First-principles data

GaMg2 [P4/nmm]
functional: GGA-PBEsol
c-axis resistivity scaling figure of merit (ρ_0λ): 20.42 10⁻¹⁶ Ω m²

AlB2-type MgB2 [P6/mmm]
functional: LDA
c-axis resistivity scaling figure of merit (ρ_0λ): 10.28 10⁻¹⁶ Ω m²

SrMgCu2Ga2 [P-3m1], on the lattice of SrMgAu2Ga2
functional: r²SCAN
c-axis resistivity scaling figure of merit (ρ_0λ): 69.48 10⁻¹⁶ Ω m²

TaWMoAs3 [R3], on the lattice of TaWMoP3
functional: GGA-PBEsol
c-axis resistivity scaling figure of merit (ρ_0λ): 8.575 10⁻¹⁶ Ω m²

InNb2Hf2 [I4/mmm]
functional: r²SCAN
c-axis resistivity scaling figure of merit (ρ_0λ): 44.01 10⁻¹⁶ Ω m²

Rh3ScB2 [P6/mmm]
functional: r²SCAN
c-axis resistivity scaling figure of merit (ρ_0λ): 6.343 10⁻¹⁶ Ω m²

TiV2CN2 [I4mm]
functional: r²SCAN
c-axis resistivity scaling figure of merit (ρ_0λ): 47.61 10⁻¹⁶ Ω m²

Zr4CdAg [P4/mmm]
functional: r²SCAN
c-axis resistivity scaling figure of merit (ρ_0λ): 36.09 10⁻¹⁶ Ω m²

TiTaSi2As2 [P4mm], on the lattice of TaVSi2As2
functional: GGA-PBEsol
c-axis resistivity scaling figure of merit (ρ_0λ): 48.38 10⁻¹⁶ Ω m²

CaTiAu2Ge [I-4m2]
functional: r²SCAN
c-axis resistivity scaling figure of merit (ρ_0λ): 20.47 10⁻¹⁶ Ω m²

CaAu2Ge2 [I4/mmm], on the lattice of CaPd2Ge2
functional: GGA-PBEsol
c-axis resistivity scaling figure of merit (ρ_0λ): 11.32 10⁻¹⁶ Ω m²

Zn4Ca [I4/mmm]
functional: r²SCAN
c-axis resistivity scaling figure of merit (ρ_0λ): 10.36 10⁻¹⁶ Ω m²

CuNbTi [P4/nmm]
functional: r²SCAN
c-axis resistivity scaling figure of merit (ρ_0λ): 15.88 10⁻¹⁶ Ω m²

NiAl2 [I4/mcm]
functional: GGA-PBEsol
c-axis resistivity scaling figure of merit (ρ_0λ): 12.95 10⁻¹⁶ Ω m²

Al3NiPtRh [P3m1], -4.5% biaxial strain in the (0001) plane, other dimensions held
functional: r²SCAN
c-axis resistivity scaling figure of merit (ρ_0λ): 8.175 10⁻¹⁶ Ω m²
elastic strain energy: 89.06 meV atom⁻¹
average in-plane stress (tensile positive): -26.73 GPa

CaIn3Zn [I4mm]
functional: r²SCAN
c-axis resistivity scaling figure of merit (ρ_0λ): 62.13 10⁻¹⁶ Ω m²